formula  system  theory  average distance between the defect C atom and 3 neighboring B atoms [Å]  total spin moment m_spin [Bohr magnetons]
zinc-blende BN  B vacancy defect complexed with a C dopant on a N site (Vac_{B}–C_{N}), charge -1, nearly C3v symmetry  r2SCAN  1.549  1